Simulation summary

Task: estimate the LAK on r²SCAN geometries result for an In atom (neighbours O at 2.07, 2.14 and 2.14 Å; nearest metal In at 3.11 Å; 2.99 Å from the defect) with the most spin in its sphere at an O vacancy holding one H (charge 0; as H on metal; the missing O was bonded to 2 In and 1 Ga; nearest metals Ga at 1.8 Å, In at 2.3 Å, Zn at 2.9 Å, In at 3.0 Å and Ga at 3.1 Å) in a-InGaZnO₄ at a low density of 4.75 g/cm³ (remark: a learned potential made the glass; this form is never the stable one in HSE06).
Answer: local s spin magnetization inside the PAW sphere 0.234 electrons, p-orbital spin population in the atom's PAW sphere 0.085 electrons and spin-up minus spin-down d occupation in the atom's PAW sphere -0.004 electrons

Task: estimate the HSE06 on r²SCAN geometries result for an O atom (neighbours Ga at 1.87 Å (which has 4 O), In at 2.10 Å (4 O), In at 2.25 Å (6 O); 3.1 Å from the defect) at an O vacancy with one H 3.3 Å away (charge 0; as H on metal; the missing O was bonded to 2 In, 1 Ga and 1 Zn; the metals nearest to the vacant site are In at 1.9 Å, In at 2.0 Å, In at 2.6 Å, In at 2.8 Å and Ga at 3.4 Å) in non-crystalline In–Ga–Zn oxide with [In]:[Ga]:[Zn] = 2:3:1 (remark: a learned potential made the glass; this form is never the stable one in HSE06).
Answer: local s spin magnetization inside the PAW sphere 0.009 electrons and p-orbital spin population in the atom's PAW sphere 0.082 electrons

Task: estimate the HSE06 on r²SCAN geometries result for a Ga atom (neighbours O at 1.85, 1.87, 1.89, 1.97 and 2.12 Å; nearest metal Ga at 3.00 Å; 4.21 Å from the defect) at an O vacancy with one H 2.1 Å away (charge 0; as H on metal; the missing O was bonded to 2 Ga; the metals nearest to the vacant site are Ga at 1.2 Å, Ga at 2.2 Å, Ga at 3.2 Å, Ga at 3.5 Å and Ga at 3.5 Å) in Ga₂O₃ in the amorphous state (remark: a learned potential made the glass; this form is never the stable one in HSE06).
Answer: local s spin magnetization inside the PAW sphere 0.001 electrons, p-orbital spin population in the atom's PAW sphere 0.001 electrons and spin-up minus spin-down d occupation in the atom's PAW sphere 0.001 electrons

Task: estimate the HSE06 on r²SCAN geometries result for a Zn atom (neighbours O at 1.95, 1.97 and 1.98 Å; H at 1.68 Å; nearest metal Zn at 2.96 Å; 1.68 Å from the defect) at an O vacancy holding one H (charge 0; as H on metal; the missing O was bonded to 4 Zn; nearest metals Zn at 2.0 Å, Zn at 2.0 Å, Zn at 2.1 Å, Zn at 2.3 Å and Zn at 3.5 Å) in Ga-Zn-O in the amorphous phase (Ga:Zn at. ratio 1:5) (remark: a learned potential made the glass; it may ionize in a larger cell; this form is never the stable one in HSE06).
Answer: local s spin magnetization inside the PAW sphere 0.006 electrons, p-orbital spin population in the atom's PAW sphere 0.008 electrons and spin-up minus spin-down d occupation in the atom's PAW sphere 0.003 electrons

Q: What does LAK on r²SCAN geometries give for a Zn atom (neighbours O at 1.94, 1.95 and 1.98 Å; nearest metal Ga at 3.01 Å; 1.77 Å from the defect) at an O vacancy (charge +1; the missing O was bonded to 2 Ga and 1 Zn; nearest metals Ga at 1.6 Å, Zn at 1.8 Å, Ga at 3.1 Å, Zn at 3.3 Å and Ga at 3.5 Å) in amorphous Ga-Zn oxide (Ga:Zn = 2:1) (remark: a learned potential made the glass; this form is never the stable one in HSE06)?
A: The local s spin magnetization inside the PAW sphere is 0.041 electrons, the p-orbital spin population in the atom's PAW sphere is 0.035 electrons and the spin-up minus spin-down d occupation in the atom's PAW sphere is 0.004 electrons.

Task: estimate the r2SCAN meta-GGA result for an O atom (neighbours In at 2.13 Å (which has 6 O), In at 2.18 Å (5 O), In at 2.19 Å (6 O), In at 2.23 Å (4 O); 2.61 Å from the defect) at an O vacancy with one H 3.1 Å away (charge 0; as H on metal; the missing O was bonded to 3 In and 1 Zn; the metals nearest to the vacant site are In at 1.8 Å, In at 2.2 Å, In at 2.2 Å, In at 3.4 Å and In at 3.5 Å) in amorphous In-Zn oxide (In:Zn = 2:1) (remark: a learned potential made the glass; the structure isn't a minimum in HSE06; this form is never the stable one in HSE06).
Answer: local s spin magnetization inside the PAW sphere 0.003 electrons and p-orbital spin population in the atom's PAW sphere 0.043 electrons